DFT results

CsH (cesium hydride) [R3m] was studied in DFT (LDA), where its theoretical direct gap E$_g$,dir equals 2.044 eV. In the lab, CsH (Fm-3m) shows a band gap of 4.4 eV (at zero pressure).
Within BEEF-vdW, CuSbSn [P4/nmm] is found to have an E$_f$ of 0.09 eV/atom.
Cd2AsI [I-42d] was studied in DFT (r2SCAN), where its theoretical band-gap energy equals 1.12 eV.
Within PET-OMat-S (machine-learned potential), PbSi2CGe2 [P3m1] (+2% biaxial strain in the (11-20) plane) is found to have a mean atomic volume of 21.6 Å^3/atom.
Within PET-MAD-S 1.6 (machine-learned potential), BaLaAgS$_2$Se [Cmcm] is found to have an E$_f$ of -1.93 eV/atom.
ordered Cd$_{0.6}$Hg$_{0.4}$S$_{0.6}$Se$_{0.4}$ [R3m] was studied in PET-OMat-S (machine-learned potential), where its lowest optical phonon frequency at Γ (imaginary shown as negative) equals 19.72 cm^-1, its average lattice thermal conductivity at 300 K equals 1.641 W m⁻¹ K⁻¹, its κ$_L$ perpendicular to c at 300 K equals 1.887 W m⁻¹ K⁻¹, its κ$_L$,c(300 K) equals 1.149 W m⁻¹ K⁻¹ and its directionally averaged lattice thermal conductivity at 300 K without isotope scattering equals 1.659 W m⁻¹ K⁻¹.
CsCl-type RuSi [Pm$\bar{3}$m] was studied in LAK, where its electronic DOS in a window of about ±0.2 eV centered on the Fermi energy equals 0.107 states/eV per atom.
ordered Bi$_2$Te$_2$Se$_{0.5}$S$_{0.5}$ [P2/m] (in the Sn$_4$Te$_4$SeS lattice) was studied in r2SCAN+rVV10, where its lowest optical phonon frequency at Γ (imaginary shown as negative) equals 41.03 cm^-1.